Computed values

formula  symmetry  theory  result
orthorhombic chromium(III) arsenate  Imma  r²SCAN+U shifted to the HSE06 gap  long-wavelength index of refraction 1.84; clamped-ion dielectric permittivity ε(∞) 3.39; index of refraction at 589 nm 1.87; Δn(λ → ∞) 0.093; Δn at 589 nm 0.097; Abbe's number 37
C7H6FNS  P-1  r²SCAN+rVV10 shifted to the HSE06 gap  long-wavelength index of refraction 1.89; clamped-ion dielectric permittivity ε(∞) 3.59; index of refraction at 589 nm 1.98; Δn(λ → ∞) 0.445; Δn at 589 nm 0.536; Abbe's number 13
monoclinic SmP5O14  P21/c  r²SCAN shifted to the HSE06 gap  long-wavelength index of refraction 1.61; clamped-ion dielectric permittivity ε(∞) 2.59; index of refraction at 589 nm 1.62; Δn(λ → ∞) 0.022; Δn at 589 nm 0.023; Abbe's number 80
KSr2PuBr8  P2/m  r²SCAN+rVV10 shifted to the HSE06 gap  long-wavelength index of refraction 1.67; clamped-ion dielectric permittivity ε(∞) 2.79; index of refraction at 589 nm 1.69; Δn(λ → ∞) 0.028; Δn at 589 nm 0.030; Abbe's number 45
orthorhombic silver(I) perrhenate  Pmn21  r²SCAN shifted to the HSE06 gap  long-wavelength index of refraction 2.05; clamped-ion dielectric permittivity ε(∞) 4.20; index of refraction at 589 nm 2.12; Δn(λ → ∞) 0.065; Δn at 589 nm 0.079; Abbe's number 20
tetragonal Rb2NaFeOF5  I4mm  r²SCAN+U shifted to the HSE06 gap  long-wavelength index of refraction 1.59; clamped-ion dielectric permittivity ε(∞) 2.54; index of refraction at 589 nm 1.62; Δn(λ → ∞) 0.214; Δn at 589 nm 0.246; Abbe's number 29
matlockite-type lead bromofluoride  -  r²SCAN shifted to the HSE06 gap  long-wavelength index of refraction 2.17; clamped-ion dielectric permittivity ε(∞) 4.73; index of refraction at 589 nm 2.26; Δn(λ → ∞) 0.170; Δn at 589 nm 0.198; Abbe's number 20
triclinic Na6GaP3  P-1  r²SCAN shifted to the HSE06 gap  long-wavelength index of refraction 2.53; clamped-ion dielectric permittivity ε(∞) 6.40; index of refraction at 589 nm 3.01; Δn(λ → ∞) 0.339; Δn at 589 nm 0.568; absorption threshold for vertical transitions at α = 1 μm⁻¹ 1.85 eV
monoclinic Sr2CoTaO6  C2/m  r²SCAN+U shifted to the HSE06 gap  long-wavelength index of refraction 2.16; clamped-ion dielectric permittivity ε(∞) 4.66; index of refraction at 589 nm 2.22; Abbe's number 25; absorption threshold for vertical transitions at α = 1 μm⁻¹ 4.08 eV; theoretical excess of the optical onset over the energy gap 0.11 eV
Sr2Mg2GeSi  P-6m2  r²SCAN shifted to the HSE06 gap  long-wavelength index of refraction 4.04; clamped-ion dielectric permittivity ε(∞) 16.3; index of refraction at 589 nm 3.47; Δn(λ → ∞) 0.451; Δn at 589 nm 1.802; absorption threshold for vertical transitions at α = 1 μm⁻¹ 0.74 eV
tetragonal NaLi2TlI4  I-42m  r²SCAN shifted to the HSE06 gap + SOC  long-wavelength index of refraction 1.86; clamped-ion dielectric permittivity ε(∞) 3.47; index of refraction at 589 nm 1.94; Δn(λ → ∞) 0.035; Δn at 589 nm 0.041; Abbe's number 15
monoclinic C4H6O2N2  P21/c  r²SCAN+rVV10 shifted to the HSE06 gap  long-wavelength index of refraction 1.69; clamped-ion dielectric permittivity ε(∞) 2.84; index of refraction at 589 nm 1.71; Δn(λ → ∞) 0.298; Δn at 589 nm 0.321; Abbe's number 47
orthorhombic Ba3MgGe2  Ibam  r²SCAN shifted to the HSE06 gap  long-wavelength index of refraction 4.01; clamped-ion dielectric permittivity ε(∞) 16.1; index of refraction at 589 nm 4.00; Δn(λ → ∞) 0.535; Δn at 589 nm 0.433; absorption threshold for vertical transitions at α = 1 μm⁻¹ 0.70 eV
triclinic CrVMoO7  P-1  r²SCAN+U shifted to the HSE06 gap  long-wavelength index of refraction 2.10; clamped-ion dielectric permittivity ε(∞) 4.43; index of refraction at 589 nm 2.18; Δn(λ → ∞) 0.119; Δn at 589 nm 0.130; Abbe's number 19
cubic Fr2KEuF6  Fm-3m  r²SCAN shifted to the HSE06 gap  long-wavelength index of refraction 1.45; clamped-ion dielectric permittivity ε(∞) 2.11; index of refraction at 589 nm 1.46; Abbe's number 120; absorption threshold for vertical transitions at α = 1 μm⁻¹ 7.35 eV; theoretical excess of the optical onset over the energy gap 2.07 eV
rhombohedral Sr4HgSn2  R-3m  r²SCAN shifted to the HSE06 gap  long-wavelength index of refraction 4.20; clamped-ion dielectric permittivity ε(∞) 17.6; index of refraction at 589 nm 3.33; Δn(λ → ∞) 0.083; Δn at 589 nm 0.123; absorption threshold for vertical transitions at α = 1 μm⁻¹ 0.99 eV
monoclinic Na3DyEr2S6  C2/m  r²SCAN shifted to the HSE06 gap  long-wavelength index of refraction 2.21; clamped-ion dielectric permittivity ε(∞) 4.88; index of refraction at 589 nm 2.31; Δn(λ → ∞) 0.112; Δn at 589 nm 0.139; Abbe's number 16
cubic Pa6BCl15  Im-3m  r²SCAN+rVV10 shifted to the HSE06 gap  long-wavelength index of refraction 2.64; clamped-ion dielectric permittivity ε(∞) 6.98; index of refraction at 589 nm 2.13; absorption threshold for vertical transitions at α = 1 μm⁻¹ 0.83 eV; theoretical excess of the optical onset over the energy gap 0.07 eV; absorption threshold for vertical transitions at α = 10 μm⁻¹ 1.01 eV
monoclinic YAuTe2  Cm  r²SCAN+rVV10 shifted to the HSE06 gap  long-wavelength index of refraction 3.44; clamped-ion dielectric permittivity ε(∞) 11.8; index of refraction at 589 nm 4.37; Δn(λ → ∞) 0.214; Δn at 589 nm 0.556; absorption threshold for vertical transitions at α = 1 μm⁻¹ 1.35 eV
rhombohedral BiGaTe2  R-3m  r²SCAN+rVV10 shifted to the HSE06 gap  long-wavelength index of refraction 7.61; clamped-ion dielectric permittivity ε(∞) 57.9; index of refraction at 589 nm 2.76; Δn(λ → ∞) 0.450; Δn at 589 nm 0.597; absorption threshold for vertical transitions at α = 1 μm⁻¹ 0.47 eV
monoclinic C10H16N4O5  C2/c  r²SCAN+rVV10 shifted to the HSE06 gap  long-wavelength index of refraction 1.63; clamped-ion dielectric permittivity ε(∞) 2.66; index of refraction at 589 nm 1.65; Δn(λ → ∞) 0.197; Δn at 589 nm 0.211; Abbe's number 40
rhombohedral K3Y3TeS8  R-3m  r²SCAN+rVV10 shifted to the HSE06 gap  long-wavelength index of refraction 2.43; clamped-ion dielectric permittivity ε(∞) 5.91; index of refraction at 589 nm 2.71; Δn(λ → ∞) 0.253; Δn at 589 nm 0.430; absorption threshold for vertical transitions at α = 1 μm⁻¹ 2.64 eV
monoclinic Li2MnAlS4  P2/m  r²SCAN shifted to the HSE06 gap  long-wavelength index of refraction 3.42; clamped-ion dielectric permittivity ε(∞) 11.7; index of refraction at 589 nm 2.56; Δn(λ → ∞) 1.284; Δn at 589 nm 0.767; absorption threshold for vertical transitions at α = 1 μm⁻¹ 0.98 eV
BiZnF5  C2/c  r²SCAN shifted to the HSE06 gap  long-wavelength index of refraction 1.61; clamped-ion dielectric permittivity ε(∞) 2.60; index of refraction at 589 nm 1.64; Δn(λ → ∞) 0.025; Δn at 589 nm 0.024; Abbe's number 37
monoclinic K3Ba2TcO6  C2/m  r²SCAN shifted to the HSE06 gap  long-wavelength index of refraction 2.01; clamped-ion dielectric permittivity ε(∞) 4.03; index of refraction at 589 nm 1.75; Δn(λ → ∞) 0.240; Δn at 589 nm 0.705; absorption threshold for vertical transitions at α = 1 μm⁻¹ 1.79 eV
monoclinic CuMnGaSe3  Cm  r²SCAN shifted to the HSE06 gap  long-wavelength index of refraction 2.72; clamped-ion dielectric permittivity ε(∞) 7.37; index of refraction at 589 nm 3.02; Δn(λ → ∞) 0.062; Δn at 589 nm 0.490; absorption threshold for vertical transitions at α = 1 μm⁻¹ 1.56 eV
orthorhombic Ba2BiAlTe5  Cmc21  r²SCAN+rVV10 shifted to the HSE06 gap  long-wavelength index of refraction 2.98; clamped-ion dielectric permittivity ε(∞) 8.86; index of refraction at 589 nm 3.59; Δn(λ → ∞) 0.113; Δn at 589 nm 0.236; absorption threshold for vertical transitions at α = 1 μm⁻¹ 1.99 eV
Li2CeCl6  P-31c  r²SCAN+rVV10 shifted to the HSE06 gap  long-wavelength index of refraction 1.86; clamped-ion dielectric permittivity ε(∞) 3.45; index of refraction at 589 nm 1.93; Δn(λ → ∞) 0.073; Δn at 589 nm 0.090; Abbe's number 13
tetragonal Ca4MgF10  I4/m  r²SCAN shifted to the HSE06 gap  long-wavelength index of refraction 1.46; clamped-ion dielectric permittivity ε(∞) 2.13; index of refraction at 589 nm 1.47; Δn(λ → ∞) 0.000; Δn at 589 nm 0.000; Abbe's number 110
C24H28O11S2  C2  r²SCAN+rVV10 shifted to the HSE06 gap  long-wavelength index of refraction 1.65; clamped-ion dielectric permittivity ε(∞) 2.72; index of refraction at 589 nm 1.68; Δn(λ → ∞) 0.148; Δn at 589 nm 0.169; Abbe's number 34
Ra2GdAmO6  Fm-3m  r²SCAN shifted to the HSE06 gap  long-wavelength index of refraction 2.11; clamped-ion dielectric permittivity ε(∞) 4.47; index of refraction at 589 nm 2.18; Abbe's number 20; absorption threshold for vertical transitions at α = 1 μm⁻¹ 3.35 eV; theoretical excess of the optical onset over the energy gap 0.09 eV
Rb2TlBiO4  I-4  r²SCAN shifted to the HSE06 gap + SOC  long-wavelength index of refraction 2.17; clamped-ion dielectric permittivity ε(∞) 4.71; index of refraction at 589 nm 2.96; Δn(λ → ∞) 0.119; Δn at 589 nm 0.105; absorption threshold for vertical transitions at α = 1 μm⁻¹ 2.14 eV